Y$_3$Co$_2$Ga (space group P4/mmm, #123), (001) in-plane biaxial strain of -1.5%
functional: LDA
near-Fermi-level density of states (DOS, window half-width ≈ 0.2 eV): 0.657 states/eV per atom
spin polarisation of the electronic states near the Fermi level: 5.98 %
maximum atom-resolved spin moment: 0.557 Bohr magnetons

Sc$_4$InC$_2$S (space group P$\bar{6}$m2, #187)
functional: PBEsol
cell volume per atom: 16.6 A^3/atom

Ba$_2$HfS$_2$Se$_2$ (space group I4/mmm, #139), (001) in-plane biaxial strain of +2.4%
functional: SG4
remark: without LO-TO splitting
highest phonon wavenumber at q = 0 (without LO–TO splitting): 310 1/cm

Ti$_3$TeO$_5$ (space group P31m, #157)
functional: SevenNet-0+D3(BJ) (machine-learned potential)
lowest Γ-point phonon frequency excluding acoustic modes (imaginary reported as negative): 92.44 1/cm

M-type lutetium tantalate
functional: B1WC
calculated minimum direct band gap: 5.683 eV

K$_2$EuCdBiSb (space group I2$_1$2$_1$2$_1$, #24)
functional: SevenNet-l3i5 (machine-learned potential)
heat of formation: -0.61 eV atom⁻¹

VRuNi (space group P$\bar{6}$m2, #187)
functional: HISS
calculated electronic band gap: 0.00 eV

LiInCu4 (space group F-43m)
functional: r2SCAN
cell volume per atom: 13.9 A^3/atom

rutile iridium dioxide
functional: r2SCAN
c-axis resistivity scaling figure of merit (ρ$_{0λ}$): 16.03 10⁻¹⁶ Ω m²

ScGe2NbO8 (space group I-4m2)
functional: PBEsol
static dielectric constant: 18.8

ordered Cd$_{0.25}$Hg$_{0.25}$Zn$_{0.5}$Te (space group P$\bar{4}$2m, #111)
functional: vdW-DF2
cell volume per atom: 36.1 A^3/atom

HfSnPt$_2$Se$_8$ (space group P2/m, #10)
functional: optB88-vdW
cell volume per atom: 24.4 A^3/atom